With PBE+D3(BJ), we obtain for Sb substituting for Se (site 1 of 4) in WMoS2Se2 in No. 6 (1 in 8) an energy of substitution of 1.9 eV.